Calculations on a silver atom occupying a magnesium lattice site in MgCuIn$_4$ [I4/mcm, no. 140] (site fraction 1/4) with r²SCAN+rVV10 (remark: doubtful) yield a density of states within about 0.4 eV of the Fermi energy of 0.297 states/eV per atom.
Calculations on neutral O at an interstitial site in Co2AuTe4 [I4_1/amd, #141] (28 atoms per supercell) with DFT-r2SCAN yield a density of states within about 0.4 eV of the Fermi energy of 0.345 states/eV per atom.
Calculations on a strontium atom occupying a neptunium lattice site in NpAl$_2$ [Fd-3m, no. 227] (Sr doping level: 25%) with MGGAC yield a density of states within about 0.4 eV of the Fermi energy of 0.468 states/eV per atom, a spin polarisation in the vicinity of the Fermi level of 9.16 %, a net spin magnetic moment per cell of 12.99 μ_B and a largest on-site spin moment of 4.020 μ_B.
With rev-vdW-DF2, we obtain for an indium atom occupying a tin lattice site (9-fold site) in Y$_3$NiSn$_5$ [P31m, no. 157] (site fraction 1/15) a density of states within about 0.4 eV of the Fermi energy of 0.605 states/eV per atom.
Calculations on La$_5$In$_3$O [Fmmm, no. 69] with MVS (remark: doubtful: the average over energy may be far from the value at the Fermi level itself, and can even change the other way) yield a density of states within about 0.4 eV of the Fermi energy of 0.707 states/eV per atom.
Calculations on a cobalt atom occupying a titanium lattice site (6-fold site) in epsilon-titanium monoxide (site fraction 1/18) with DFT-HSE06 (remark: doubtful: the cell isn't fully relaxed) yield a density of states within about 0.4 eV of the Fermi energy of 0.109 states/eV per atom, a spin polarisation in the vicinity of the Fermi level of 3.42 %, a net spin magnetic moment per cell of 3.008 μ_B and a largest on-site spin moment of 1.871 μ_B.
With HISS, we obtain for AuCu$_2$GeTe$_4$ [I-42m, no. 121] a density of states within about 0.4 eV of the Fermi energy of 0.373 states/eV per atom.
Calculations on Ba$_2$Pt$_4$InSn [P-3m1, no. 164] with DFT-HSE06 yield a density of states within about 0.4 eV of the Fermi energy of 0.361 states/eV per atom.
With vdW-DF-cx, we obtain for neutral antisite nitrogen on the boron sublattice in Ga$_3$BN$_2$As$_2$ [Cm, no. 8] (32-site supercell) a density of states within about 0.4 eV of the Fermi energy of 0.109 states/eV per atom.
Calculations on neutral antisite zirconium on the yttrium sublattice in Y$_4$ZrN$_5$ [I4/m, no. 87] (30-site supercell) with optB88-vdW yield a density of states within about 0.4 eV of the Fermi energy of 0.184 states/eV per atom.
Calculations on Fe substituting for Cu in ScCoCuSn [F-43m] (1 in 8) with r²SCAN+rVV10 yield a density of states within about 0.4 eV of the Fermi energy of 0.635 states/eV per atom.
With DFT-HSE06, we obtain for a chromium atom occupying a nickel lattice site in Ni$_2$In$_3$ [P-3m1, no. 164] (site fraction 1/12) a density of states within about 0.4 eV of the Fermi energy of 0.265 states/eV per atom, a spin polarisation in the vicinity of the Fermi level of 0.17 %, a net spin magnetic moment per cell of 4.32 μ_B and a largest on-site spin moment of 3.974 μ_B.